Ti substituting for Co at the coincidence interface of Si-terminated CoSi2(111) with Ta-terminated WC-type TaN(0001) (0.86 nm² of interface per solute atom, surface cell ratio 7:12, relative rotation 10.9°, residual TaN strain -2.2% / -2.2%) was studied in PBEsol (remark: the same calculation in r2SCAN missed its lab check; an idealized interface, with no sites tried inside the TaN; the conductor would break within itself first), where its Rice-Wang change in the work of separation per solute atom (negative if embrittling) (solute on the TaN fracture surface) equals 1.59 eV.

The reaction Si-O + HBr → Si-Br + H-O of one molecule with one Si-O bond in amorphous organosilicate dielectric (SiCOH) with a CH2 bridge fraction of 0.25 (model composition Si32C16O48H32) (site selected as typical, Si–O distance 1.62 Å, first shell of 4 O for the attacked Si and 2 Si for the leaving O, Si–O–Si = 136°) was studied in PBE0-D3(BJ) on r²SCAN+rVV10 geometries (remark: the glass is a bond-switching model; the attacked bond doesn't fully break), where its theoretical gap of the cell at Γ (at the transition state) equals 6.37 eV and its theoretical gap of the cell at Γ (in the product) equals 6.75 eV.

The reaction O-[C6H11]* + HfCp(NMe2)3 → O-Hf(C5H5)(NMe2)2* + [C6H11]NMe2 (HfCp(NMe2)3 = (cyclopentadienyl)tris(dimethylamido)hafnium) at a full inhibitor layer of 3-hexyne (bound by hexyne + H* → C6H11*; 2.5 per nm²) on amorphous HfO2 with 6.7 OH/nm² (A = 1.19 nm² per cell) was studied in r²SCAN+rVV10 (remark: an unconfirmed saddle; one patch of a glass that a learned potential made), where its reacting C-N distance at the transition state equals 1.94 Å, its reacting Hf-O distance at the transition state equals 2.28 Å, its reacting C-O distance at the transition state equals 1.39 Å and its reacting Hf-N distance at the transition state equals 2.30 Å.

Ca3Ni7B2 in R-3m (r2SCAN structure) was studied in HSE06 + Boltzmann transport with a constant mean free path (remark: the same calculation in r2SCAN missed its lab check; so anisotropic that a polycrystal's value can lie far from the mean), where its ordinary weak-field Hall coefficient at 295 K (negative if electron-like) (field along a) equals -23.2 ×10⁻¹⁰ m³/C, its ordinary weak-field Hall coefficient at 295 K (negative if electron-like) (field along c) equals -13.6 ×10⁻¹⁰ m³/C and its ordinary weak-field Hall coefficient at 295 K (negative if electron-like) (averaged over directions) equals -20.0 ×10⁻¹⁰ m³/C.

Within RPBE//r²SCAN+rVV10, initially bare Ru(0001), after adsorbing 15.9 F per nm² (0.76 nm² cell) (remark: r2SCAN+rVV10 missed its lab check on level shifts) is found to have a work function of 7.09 eV and a change in work function from the unmodified surface of 2.29 eV.

The reaction O-H* + Ru(PhEt)(Et-chd) → O-Ru(PhEt)(Et-chd·H)* (Ru(PhEt)(Et-chd) = (1-ethyl-1,4-cyclohexadiene)(ethylbenzene)ruthenium) at a full inhibitor layer of bis(dimethylamino)dimethylsilane (bound by SiMe2(NMe2)2 + H* → SiC4H12N* + C2H7N; 2.1 per nm²), less one molecule per cell, on amorphous SiO2 with 4.1 OH/nm² (supercell area 1.45 nm², p_gas = 10 Pa) was studied in transition-state theory on r²SCAN+rVV10 (remark: not checked against measurements; a spectator ligand has slipped on or left its metal; one patch of a glass that a learned potential made; the product can fall back, so it assumes a further step that takes 1 s; the reference layer relaxed to a lower form; the slab has a lower form; with estimated vibrations), where its log10 of the net rate per site in s⁻¹, ignoring competing reactions (150 °C) equals -16.4, its log10 of the net rate per site in s⁻¹, ignoring competing reactions (250 °C) equals -16.4 and its log10 of the net rate per site in s⁻¹, ignoring competing reactions (350 °C) equals -16.4.

Within optB88-vdW//rev-vdW-DF2, the reaction Mo((CH3)3CN)2(N(CH3)2)2* → Mo(CH3C(CH2)(CH3)N)((CH3)3CN)(N(CH3)2)2* + H* on Mo(110) (remark: this method puts whole depositions too far uphill) is found to have a reaction energy (each species adsorbed separately) of -0.25 eV.

An O vacancy (charge +1; the missing O was bonded to 2 Ga and 1 Zn; nearest metals Ga at 1.6 Å, Ga at 1.9 Å, Zn at 2.2 Å, Zn at 3.0 Å and Zn at 3.4 Å) in amorphous gallium-zinc oxide (1:5 Ga:Zn) was studied in HSE06 on r²SCAN geometries (remark: not checked against measurements; a learned potential made the glass; the structure isn't a minimum in HSE06; this form is never the stable one in HSE06), where its standard deviation of the whole ESR pattern from In, Ga and H hyperfine splittings equals 45.1 mT, its standard deviation of the whole ESR pattern from In, Ga and H hyperfine splittings (without the nucleus that adds most) equals 10.5 mT and its participation ratio of the spin (as a share of a cell of about 150 atoms) equals 0.057.

An O atom (bonded to 3 In and 1 Ga; to 4 In without the defect; 3.76 Å from the defect) at interstitial H (charge -1; as a hydroxyl; nearest metals In at 2.7 Å, In at 2.8 Å, In at 2.9 Å, In at 3.0 Å and Zn at 3.1 Å) in amorphous In-Ga-Zn oxide (In:Ga:Zn = 3:1:1) was studied in r²SCAN (remark: such values missed their lab check; a learned potential made the glass; metals trap two of the electrons, and in HSE06 such forms are almost never as stable as charge +1; includes a lasting rearrangement of the glass), where its quadrupole coupling C_Q of ¹⁷O equals 4.84 MHz and its field-gradient asymmetry η equals 0.05.

The reaction Al(acac)3* → Al vacancy + Al(acac)3(g) at a top Al atom (originally bonded to 5 F) on α-AlF3, (11-20) surface (surface area of 1.39 nm² per cell) was studied in rev-vdW-DF2//r²SCAN+rVV10 (remark: not checked against measurements; a state may be metastable), where its desorption energy of the etch product equals 3.61 eV.

Within RPBE ΔSCF on r²SCAN+rVV10 geometries, a Co atom (bonded to H, 5 C and Co) of intact adsorbed dicobalt hexacarbonyl tert-butylacetylene on Ir(111)-(2×2) with 0.25 ML of O in fcc sites (coverage = 0.98/nm2) (remark: not checked against measurements; at best metastable, as a reacted form is lower; less sure for a transition metal in a compound) is found to have a core-level Co 2p3/2 binding-energy shift (relative to Co bonded to 5 C and Co in gaseous CCTBA, after adding the adsorbate-free surface's work function) of -0.90 eV.

Within r²SCAN ΔSCF on r²SCAN+rVV10 geometries, a surface Si atom (bonded to 3 Si, and to C of the adsorbate; 0.2 Å below the adsorbate-free surface's top heavy atom) beside reacted ZnMe2 (split into CH3Zn (on Si) and CH3 (on Si)) on bare Si(100), with buckled dimers (p(2×2)) (coverage 0.85 per nm²) (remark: its lab check passed, but had no case like this; other products may be lower) is found to have a core-level Si 2p3/2 binding energy (from the vacuum level of the adsorbate-free surface, calibrated to one measured line) of 104.63 eV, a core-level Si 2p3/2 binding-energy shift (relative to the substrate's own line) of 0.39 eV, an initial-state part of the Si 2p3/2 shift (relative to the substrate's own line) of 0.18 eV and a final-state (screening) part of the Si 2p3/2 shift (relative to the substrate's own line) of 0.21 eV.

The reaction Sc-O + H2O → Sc-OH + H-O of one molecule with one Sc-O bond in amorphous Sc2O3 (at one 2.02 Å bond picked for a low transition state, with the attacked Sc bonded to 6 O, and the leaving O to 3 Sc at angles of 98° and 123° to the bond) was studied in r²SCAN on r²SCAN+rVV10 geometries (remark: barely checked against measurements; a learned potential made the glass; other bonds change too; probably about 0.2 eV too low, to judge by coupled cluster on molecules; the search is unsure in glasses with a metal; the attacked bond doesn't fully break), where its transition-state energy (relative to the free gas and the empty glass) equals 0.13 eV and its activation barrier (from the molecule's lowest state beside the bond) equals 0.05 eV.

Within transition-state theory on PBEsol with r²SCAN+rVV10's prefactor, a single Ag adatom on clean AlN(10-10) (remark: the same calculation in r2SCAN+rVV10 missed its lab check on barriers) is found to have a rate per path of hopping in the second easiest direction (25 °C) of 790 s⁻¹, a rate per path of hopping in the second easiest direction (100 °C) of 69000 s⁻¹, a rate per path of hopping in the second easiest direction (250 °C) of 1.1e+07 s⁻¹ and a rate per path of hopping in the second easiest direction (400 °C) of 1.9e+08 s⁻¹.

Te-doped Si (Fd-3m, 3.12 at.% substitutional Te, 1.5×10²¹ cm⁻³) (neutral dopants arranged periodically, fixed undoped r2SCAN cell, without spin-orbit interaction) was studied in HSE06 on r²SCAN geometries (remark: this method missed its lab check; the mass is rough, as the band is strongly mixed), where its optical effective mass of the electrons equals 0.361 m_e and its unscreened plasma energy equals 3.44 eV.

Within r²SCAN+rVV10//rev-vdW-DF2, the reaction Pt(MeCp)(CH3)3(g) + H2(g) → Pt(s) + cyclo[C(CH2)CHCHCHCH](g) + 3 CH4(g) (remark: this method missed its lab check, putting depositions too far uphill) is found to have an electronic reaction energy of -1.96 eV, a reaction free energy with each gas at 1 bar (200 °C) of -3.17 eV, a reaction free energy with each gas at 1 bar (300 °C) of -3.42 eV and a reaction free energy with each gas at 1 bar (400 °C) of -3.66 eV.

Al3Sc (scandium trialuminide) in Pm-3m (stoichiometric compound) was studied in r²SCAN + transition-state theory with r²SCAN vibrations (remark: this method missed its lab check on diffusion in compounds; a lower path may exist), where its Arrhenius activation energy at 300 °C of the net-transport (not tracer) diffusivity of Sc equals 4.14 eV, its log10 of the net-transport (not tracer) diffusivity of Sc in cm²/s at 100 °C equals -55.2, its log10 of the net-transport (not tracer) diffusivity of Sc in cm²/s at 300 °C equals -35.7, its log10 of the net-transport (not tracer) diffusivity of Sc in cm²/s at 400 °C equals -30.2, its prefactor of the net-transport (not tracer) diffusivity of Sc equals 6 cm²/s and its activation volume of the net-transport (not tracer) diffusivity of Sc equals 1.42 atomic volumes.

Butanethiol adsorbed on clean (111) surface of rhodium (supercell area 0.99 nm², p_gas = 10 Pa) was studied in transition-state theory on optB88-vdW//r²SCAN+rVV10 (remark: not checked against measurements; its electronic state is in doubt; r2SCAN+rVV10's magnetism here may be an artefact), where its log10 of the equilibrium fractional coverage by the intact molecule, ignoring reactions (250 °C) equals 0.0.

Within PBEsol, Mo migration by the vacancy mechanism in fluorite-type CoSi2 in Fm-3m (path: the lowest for long-range travel, on Co's site, paired with a vacancy of Co) (remark: not checked against measurements) is found to have a migration barrier of 2.57 eV, a migration volume (positive if pressure raises the barrier) of 5.0 Å³, a slope of the migration barrier with tensile biaxial strain in the (001) plane (minimum over orientations) of -157 meV/%, a slope of the migration barrier with tensile biaxial strain in the (001) plane (maximum over orientations) of 98 meV/%, a slope of the migration barrier with tensile strain under uniaxial stress along [100] (minimum over orientations) of -104 meV/% and a slope of the migration barrier with tensile strain under uniaxial stress along [100] (maximum over orientations) of 53 meV/%.

A Co substitutional on Ga (Co(Ga)) in GaN (gallium mononitride) (charge -1, spin 3/2, about C3v symmetry, nucleus: Ga with 4 N at 1.95 to 1.97 Å, 5.17 Å from the atom with the most spin) was studied in r²SCAN on HSE06 geometries, where its quadrupole coupling eQVzz/h of ⁶⁹Ga equals 5.82 MHz and its net spin on the atom (in its Voronoi cell) equals 0.001 electrons.

adsorbed In cluster of size n = 2 on Al(111) (lowest-energy 2D structure, lying flat) was studied in r²SCAN+rVV10, where its shortest In-In distance within the cluster equals 3.07 Å, its shortest distance to a surface Al atom equals 2.90 Å, its net Hirshfeld spin moment on the cluster equals 0.0 μB and its adhesion energy against the free cluster frozen in this shape (positive if bound) equals 3.60 eV.

Within ωB97X-D3(BJ), gaseous FNO (name: nitrosyl fluoride) is found to have a N-O distance of 1.130 Å, a N-F distance of 1.481 Å and a F-N-O angle of 110 degrees.

An O atom (bonded to 4 Zn; 2.63 Å from the defect) at an O vacancy holding one H (charge -1; as H on metal; the missing O was bonded to 1 In, 1 Ga and 2 Zn; nearest metals Zn at 2.0 Å, Ga at 2.0 Å, In at 2.1 Å, Zn at 2.3 Å and Zn at 3.4 Å) in non-crystalline In–Ga–Zn oxide with [In]:[Ga]:[Zn] = 1:1:2 was studied in HSE06 on r²SCAN geometries (remark: such values missed their lab check; a learned potential made the glass; it may ionize in a larger cell; metals trap two of the electrons, and in HSE06 such forms are almost never as stable as charge +1), where its quadrupole coupling C_Q of ¹⁷O equals 3.72 MHz.

Within RPBE, C replacing Si at the coincidence heterointerface of CoSi(001) in the B20 structure and the Ti-terminated (111) face of TiN (1.15 nm² of interface per solute atom, surface cell ratio 6:15, relative rotation 0°, residual TiN strain 1.5% / -2.4%) (remark: not checked against measurements; an idealized interface, with no sites tried inside the TiN; the interface was relaxed in a higher electronic state) is found to have a segregation energy from a substitutional site in bulk CoSi (negative if bound) (most stable site) of -2.09 eV.

Within transition-state theory on optB88-vdW//r²SCAN+rVV10 (no better than guessing on published processes), the initial uptake of bis(tert-butylimido)bis(dimethylamido)molybdenum after the inhibitor bis(dimethylamino)dimethylsilane (100 Pa; a layer with a one-molecule gap in each cell wherever it stays) on bare Mo(110) versus amorphous SiO2 with 4.1 OH per nm² (precursor at 10 Pa) (remark: r2SCAN+rVV10 missed its lab check on sticking probabilities; first steps on ideal surfaces, not a film's selectivity; one patch of a glass that a learned potential made; the limits are for a further step that takes 1 s or no time; the slab has a lower form; this approach missed its lab check on selectivity; uptake on Mo(110) is rough; uptake on SiO2 is rough) is found to have a lower limit of log10 of the uptake rate on Mo(110) over that on SiO2 (250 °C) of 0.2, a lower limit of log10 of the uptake rate on Mo(110) over that on SiO2 (350 °C) of -1.7, a upper limit of log10 of the uptake rate on Mo(110) over that on SiO2 (250 °C) of 4.4 and a upper limit of log10 of the uptake rate on Mo(110) over that on SiO2 (350 °C) of 5.5.

gaseous Bi(SH)2 (name: bis(sulfanyl)bismuth) was studied in binary-encounter-Bethe (BEB) theory on Hartree-Fock orbitals with an ωB97M-V threshold (remark: not checked against measurements), where its peak total electron-impact ionization cross section equals 13.1 Å² and its electron energy at the peak of the ionization cross section equals 56 eV.

Within HSE06 on r²SCAN geometries, a metal with a share of the trapped electrons at interstitial H (charge -1; with two electrons trapped on metals) in amorphous InGaZnO4 of low density (5.53 g/cm³) (remark: such values missed their lab check; a learned potential made the glass; some sites may ionize in a larger cell; most sites include a lasting rearrangement of the glass; most sites are probably less stable than at charge +1) is found to have a size of the quadrupole coupling C_Q of ⁷¹Ga (mean over 7 sites where that is Ga) of 31.0 MHz, a size of the quadrupole coupling C_Q of ⁷¹Ga (lowest of 7 sites where that is Ga) of 15.5 MHz, a size of the quadrupole coupling C_Q of ⁷¹Ga (highest of 7 sites where that is Ga) of 60.4 MHz and a scatter (1σ) of the size of the quadrupole coupling C_Q of ⁷¹Ga (over 7 sites where that is Ga) of 16.1 MHz.

Within ωB97M-V/C-PCM//B3LYP-D4, the aqueous reaction of H2O2 with GeF3-GeH3 (a model cluster for germanium) that oxidizes the Ge–Ge bond (3 extra explicit H2O, [etchant] = 1 M, multistep oxidation pathway) (remark: this method missed its lab check; no saddle was found, so a constrained structure stands in for it) is found to have a Gibbs energy of the third transition state relative to the separated reactants (Ge-O breaks and H transfer, 25 °C) of 53.1 kJ/mol.

attack by H2O2, with retention of its O–O bond, that ruptures the Ge–O bond of a GeF3-OGe(OH)3 cluster representing GeO2 in aqueous medium (with 3 extra explicit water molecules and 1 M etchant, via an associative route) was studied in ωB97M-V/SMD//B3LYP-D4 (remark: this method missed its lab check), where its Gibbs energy of the fifth intermediate relative to the separated reactants (adduct, 25 °C) equals -3.8 kJ/mol, its Gibbs energy of the sixth transition state relative to the separated reactants (Ge-O breaks, 25 °C) equals 6.8 kJ/mol and its Gibbs energy of the product complex relative to the separated reactants (25 °C) equals -19.5 kJ/mol.

Within r²SCAN + T-matrix and Boltzmann transport, Zr on Ga's site in zinc-blende GaAs in F-43m (charge +1, no free-carrier scattering, 1e20 defects/cm³) (remark: this method missed its lab check on dopants that give free carriers; the defect's scattering is probably a little low) is found to have a mean phonon-defect scattering rate from the force-constant change alone (0.5 THz) of 0.087 ns⁻¹, a mean phonon-defect scattering rate from the force-constant change alone (1 THz) of 1.9 ns⁻¹, a mean phonon-defect scattering rate from the force-constant change alone (1.5 THz) of 17 ns⁻¹, a mean phonon-defect scattering rate from the force-constant change alone (2 THz) of 90 ns⁻¹, a mean phonon-defect scattering rate from the force-constant change alone (3 THz) of 40 ns⁻¹ and a mean phonon-defect scattering rate from the force-constant change alone (4 THz) of 5.2 ns⁻¹.

The reaction MoCl5 → MoCl4* + Cl* at a full inhibitor layer of bis(dimethylamino)dimethylsilane (bound by SiMe2(NMe2)2 + H* → SiC4H12N* + C2H7N; 2.0 per nm²) on amorphous TiO2 with 4.1 OH/nm² (A = 1.46 nm² per cell) was studied in r²SCAN+rVV10 (remark: not checked against measurements; in the adsorbed product the ligand only bridges to the surface; one patch of a glass that a learned potential made), where its reaction energy (from the separated reactants to the adsorbed products) equals -0.83 eV.

the surface reaction CH3N(CH2)CHCHNCH3_ads → CH3N(CH)CHCHNCH3_ads + H_ads on CoSi(100), Co/Si termination was studied in rev-vdW-DF2 (remark: this method missed its lab check), where its activation barrier from the adsorbed reactant equals 0.60 eV.